DFT results

alpha-Al<sub>2</sub>O<sub>3</sub> (R-3c, no. 167), Va<sub>Al</sub>–Si<sub>Al</sub> center, charge 0, spin 1, about C1 symmetry, nucleus: Al with 6 O at 1.84 to 1.99 Å, 1.87 Å from the atom with the most spin, mean of 2 alike / DD-PBE0 on HSE06 geometries / ²⁷Al quadrupolar coupling constant -1.94 MHz / Voronoi spin population of the atom -0.004 electrons
wurtzite AlN, P<sub>N</sub> defect, charge +1, spin 1/2, about C3v symmetry, nucleus: Al with 3 N at 1.85 Å and 1 P at 2.42 Å, 2.42 Å from the atom with the most spin / PBEsol on HSE06 geometries / ²⁷Al quadrupolar coupling constant 18.2 MHz / Voronoi spin population of the atom 0.065 electrons